Calculated properties

* non-crystalline SiO₂ with 4.1 surface OH groups per square nanometer, reaction Mo(CO)6 → Mo(CO)5* + CO at a full inhibitor layer of butanoic acid (bound by nPrCOOH + OH* → C4H7O2* + H2O; 3.4 per nm²), less one molecule per cell,, 1.45 nm² cell: optB88-vdW//r²SCAN+rVV10 (remark: not checked against measurements; one patch of a glass that a learned potential made; the slab has a lower form) ΔETS (vs. separated reactants) 0.31 eV, activation energy from the adsorbed state 1.20 eV, increase in TS energy caused by the inhibitor, relative to the uninhibited surface, each at its best site 0.17 eV, reaction energy with the products still adsorbed, referenced to the separated reactants -0.27 eV, reaction energy to the fully separated products, referenced to the separated reactants -0.08 eV
* 3C-silicon carbide, Zn in an interstitial position (Znᵢ), in the lowest form on its migration path: r2SCAN (remark: not checked against measurements) relaxation volume of the defect with charge +2, electron chemical potential at the VBM 12.4 Å³, relaxation volume ΔV_rel of the +2 charge state, Fermi energy at the conduction band edge 11.5 Å³
* substrate-free HfO₂ film 6 cation layers thick, cut parallel to the (001) plane of the tetragonal P42/nmc crystal, indexed on a 3.6 × 3.6 × 5.2 Å cell, with 1 × (O replaced by 2 Cl) on each face per 25 Å² cell: PBEsol on r²SCAN+rVV10 geometries (remark: not checked against measurements) energy of the parent bulk crystal relative to the bulk monoclinic (P21/c) phase 134.8 meV per cation
* gas-phase reaction CH3N(CH3)CHO → HN(CH3)2 + CO: rev-vdW-DF2//PBE0-D3(BJ) (remark: the same calculation in ωB97M-V missed its lab check on main-group barriers) ΔH‡ at 298 K for one step 309.0 kJ/mol
* free pair of neutral manganese and zinc atoms, lowest electronic state found: scalar-relativistic r²SCAN relative energy E_rel of the second-lowest vs. the lowest electronic configuration found at 2.4 Å 0.14 eV, relative energy E_rel of the second-lowest vs. the lowest electronic configuration found at 2.6 Å 0.42 eV, relative energy E_rel of the second-lowest vs. the lowest electronic configuration found at 2.8 Å 0.67 eV
* amorphous InGaZnO4 of low density (5.24 g/cm³), O atom (bonded to 2 Ga and 1 Zn; 3.06 Å from the defect) at interstitial H (charge -1; as a hydroxyl; nearest metals Zn at 2.4 Å, In at 2.7 Å, Zn at 2.8 Å, In at 2.9 Å and In at 2.9 Å): r2SCAN (remark: not checked against measurements; a learned potential made the glass; it may ionize in a larger cell; metals trap two of the electrons, and in HSE06 such forms are almost never as stable as charge +1; without the cell's charged background, about 0.2 eV higher per unit of positive charge; with the core hole its sign may differ) initial-state contribution to the O 1s binding energy shift from the average over O atoms in the defect-free film 0.19 eV, O 1s binding energy shift in the initial-state approximation, relative to the same atom without the defect -0.05 eV
* bare TiN(100) surface, ordered monolayer of the amine C6H7N (R-NH2 → RNH2*, R = phenyl), 3.2 molecules per nm², 2 per cell: r²SCAN+rVV10 on rev-vdW-DF2 geometries (remark: this kind of calculation missed its lab check; such changes were mostly too negative) ΔΦ -0.74 eV
* clean (0001) surface of ruthenium, reaction AlMe2(OiPr) → AlMe(OiPr)* + Me* (AlMe2(OiPr) = isopropoxodimethylaluminium) at a full inhibitor layer of (dimethylamino)trimethylsilane (bound by SiMe3(NMe2) → SiC5H14N* + ½ H2; 1.9 per nm²), less one molecule per cell,, 1.57 nm² cell: r²SCAN+rVV10 (remark: an unconfirmed saddle) TS bond length of the reacting Al–C pair 3.58 Å, TS bond length of the reacting Al–Ru pair 2.90 Å, TS bond length of the reacting C–Ru pair 2.27 Å
* F-terminated Si(100)-(2×1), one F per dimer atom, etch step (*Si)2GeF2 + F(g) → Ge-F-Si, with the radical bridging the two atoms whose bond has parted (F• breaking the Ge-Si back bond, from the Ge side; once the site has reacted with 1 F2; Ge in place of the reacting Si atom), 1.18 nm² cell: r²SCAN+rVV10 (remark: not checked against measurements; its electronic state is in doubt; other bonds change too) reaction energy from the separated reactants to the product -2.69 eV
* aqueous [Zn(HO2)2(H2O)3], trigonal bipyramidal, singlet, ligand bound by 2 O, protonated at O ×2; ligand, in any protonation state: peroxide: ωB97M-V/SMD//B3LYP-D4 with no outer waters HOMO energy -9.344 eV, LUMO level (possibly a diffuse orbital) 0.687 eV, continuum solvation free energy ΔG_solv -177.2 kJ/mol, dipole moment 10.37 D
* antipolar orthorhombic (Pbca) HfO2 with Al on 6.25% of the cation sites and compensating vacancies on 1.56% of the O sites, clamped to the polar phase's (001) plane at +2% biaxial strain, in its own lowest orientation, one quasi-random Hf30Al2O63 cell: HSE06 on r²SCAN+rVV10 geometries (remark: not checked against measurements) calculated band gap (counting any defect levels) 5.4 eV
* pristine iridium (111) substrate, F atom (bonded to Ir of the surface; one of 2 alike) of reacted NF3 (split into FN (on Ir) and 2 × F (on Ir)), coverage 0.98 per nm²: PBEsol ΔSCF on r²SCAN+rVV10 geometries (remark: its lab check passed, but had no case like this; other products may be lower) F 1s core-level binding energy (CLBE, Fermi-level reference, aligned to one measured peak) 681.95 eV
* clean (110) surface of tungsten, reaction Mo(PhEt)2 → C16H19Mo* + H* (by C-H scission; Mo(PhEt)2 = bis(ethylbenzene)molybdenum) at a full inhibitor layer of pyridine (bound by pyridine → C5H4N* + ½ H2; 4.7 per nm²), 1.48 nm² cell, gas at 10 Pa: transition-state theory on optB88-vdW//r²SCAN+rVV10 (remark: not checked against measurements; the inhibitors move aside, over an unknown barrier; with estimated vibrations) Arrhenius activation energy of the reaction from the adsorbed state at 250 °C 1.80 eV, base-10 logarithm of the unimolecular rate constant from the adsorbed state in s⁻¹ at 250 °C -5.7, base-10 logarithm of the reverse rate coefficient in s⁻¹ at 250 °C 9.2
* rock-salt MgO with 4 Be for Mg in 16 formula units, one quasi-random cell, (111) film clamped to the lattice of NbN, space group P1, pseudocubic axes a ≤ b ≤ c: LDA (remark: not checked against measurements; the rock-salt cell is probably only metastable; the rock-salt cell is far from its ideal form; for one orientation of the dopants) unit-cell dimension a 4.226 Å, b 4.228 Å, lattice constant c 4.426 Å, V/f.u. 19.67 Å³, maximum deviation of the cell angles from 90° 5.2 deg
* zb-Al₀.₇₅Sc₀.₂₅N:B with B on 12.5% of cation sites, stress-free, one quasi-random Al30Sc12B6N48 cell: r²SCAN+rVV10 (remark: not checked against measurements) a-axis length 4.427 Å
* the gas-phase reaction SeH(iPr) → Se + C3H8: CCSD(T)//PBE0-D3(BJ) (remark: not checked against measurements) enthalpy change of the reaction at 298 K 159.2 kJ/mol
* Mg-substituted wurtzite ZnO (16.7% cation-site substitution), (0001) film at -2% biaxial strain, one quasi-random Zn40Mg8O48 cell, uniform polarization reversal through the layered hexagonal structure: HSE06 on r²SCAN+rVV10 geometries (remark: not checked against measurements) transition-state energy for polarization switching, relative to the initial polar state 363.0 meV per formula unit
* zinc-blende GeSi, Cu in an interstitial position (Cuᵢ), an ordered alloy, charge 0, spin 1/2, about Td symmetry, nucleus: Si with 4 Ge at 2.40 Å, 4.61 Å from the atom with the most spin, mean of 12 alike: r²SCAN on HSE06 geometries (remark: probably depends on the cell's size) net unpaired spin inside the atomic Voronoi polyhedron 0.013 electrons
* 0.781 at.% Sn-substituted Ge (Fd-3m, impurity density 3.4×10²⁰ cm⁻³), periodic array of neutral dopants, at the undoped r2SCAN lattice, no spin-orbit coupling, conduction band edge taken at L: r2SCAN (remark: the same calculation in HSE06 missed its lab check; other states lie between the host-like edges; the band edge that is followed isn't the host's outermost in this method) calculated dopant-induced band-gap change ΔEg between host-derived band edges -0.003 eV
* clean (110) surface of molybdenum, tetrakis(dimethylamido)hafnium adsorbed on a full inhibitor layer of (dimethylamino)trimethylsilane (bound by SiMe3(NMe2) → SiC5H14N* + ½ H2; 2.0 per nm²), 1.54 nm² cell: transition-state theory on r²SCAN+rVV10 (remark: not checked against measurements; with estimated vibrations) lg(k_des/s⁻¹), molecular desorption, T = 150 °C 12.8
* gaseous GaF2: ωB97M-V//PBE0-D3(BJ) spin multiplicity of the lowest-energy spin state 2
* the gas-phase dissociation AsH2(SiH3)⁻ → AsH(SiH3) + H⁻: ωB97M-V//ωB97X-D3(BJ) (remark: not checked against measurements; the ion is at best metastable) ΔE_diss(0 K) 1.87 eV
* MnP-type nickel monosilicide, Ge on the Si site (Ge_{Si}): PBEsol (remark: not checked against measurements) algebraically smallest eigenvalue of Pij, the elastic dipole tensor (positive if the crystal expands) 2.8 eV, intermediate eigenvalue of the elastic dipole tensor (positive for lattice expansion) 3.0 eV, elastic dipole tensor, max. principal value (> 0 for expansion) 3.3 eV
* dissociation of adsorbed PF₂ into adsorbed PF and F on Rh(111): rev-vdW-DF2 breaking P-F bond distance at the TS 2.16 Å, ν_imag of the transition state (magnitude, slab frozen) 210 cm⁻¹, transition-state net Bader charge of the adsorbate -0.22 e, E_ZPE(TS) − E_ZPE(IS) -0.04 eV